According to MS-B86bl, In3Ga3N3PAs2 [P1] (remark: doubtful: it includes the strain energy of another functional's geometry) has a ΔE_mix vs. P31m In6N3PAs2 and P31m Ga6N3PAs2 of 56.04 meV per atom.

According to HSE, InGa5N3PAs2 [Cm] (remark: doubtful: it includes the strain energy of another functional's geometry) has a ΔE_mix vs. P31m In6N3PAs2 and P31m Ga6N3PAs2 of 72.60 meV per atom.